DFT results

amorphous HfO2 with 6.7 OH/nm², reaction [C5H9O2]* + HfCp(NMe2)3 → NMe2* + [C5H9O2]Hf(C5H5)(NMe2)2* (HfCp(NMe2)3 = (cyclopentadienyl)tris(dimethylamido)hafnium) at a full inhibitor layer of pivalic acid (bound by tBuCOOH + OH* → C5H9O2* + H2O; 3.3 per nm²), less one molecule per cell,, A = 1.19 nm², P = 10 Pa by transition-state theory on ωB97M-V//r2SCAN+rVV10 (remark: not checked against measurements; a product has no bond to the surface, and might desorb; an unconfirmed saddle; one patch of a glass that a learned potential made; with estimated vibrations) => log10 of the reverse rate constant in s⁻¹ (250 °C) -2.5
bare Mo(110) slab, reaction Mo(cht)(CO)3 → Mo(cht)(CO)2* + CO* (Mo(cht)(CO)3 = tricarbonyl(cycloheptatriene)molybdenum) at a full inhibitor layer of pyridine (bound by pyridine → C5H4N* + ½ H2; 4.6 per nm²), less one molecule per cell,, A = 1.54 nm², P = 10 Pa by transition-state theory on rev-vdW-DF2//r2SCAN+rVV10 (remark: not checked against measurements; a spectator ligand has slipped on or left its metal; from a constrained structure, not a true saddle; the inhibitors move aside, over an unknown barrier; the top may be a constrained point on the way into the layer; with estimated vibrations) => log10 of the reverse rate constant in s⁻¹ (250 °C) -9.7
fluorine-functionalized amorphous Al2O3 at a coverage of 7.2 F/nm², reaction F* + aniline → NHPh* + HF, A = 1.11 nm², P = 10 Pa by transition-state theory on ωB97M-V//r2SCAN+rVV10 (remark: r2SCAN+rVV10 missed its lab check on sticking probabilities; one patch of a glass that a learned potential made; the slab has a lower form) => log10 of the reverse rate constant in s⁻¹ (250 °C) 11.9, log10 of the reaction probability per collision (250 °C) -7.9
bare Ru(0001) slab, reaction C4H10O3P* + H2O → BuPO3H2 + OH* at a full inhibitor layer of butylphosphonic acid (bound by BuPO3H2 → PC4H10O3* + ½ H2; 5.7 per nm²), A = 1.57 nm², P = 10 Pa by transition-state theory on r2SCAN+rVV10 (remark: this method missed its lab check on layers' densities and losses; a higher saddle may lie on the way; a lower path may exist; other bonds change too) => log10 of the reverse rate constant in s⁻¹ (250 °C) 10.4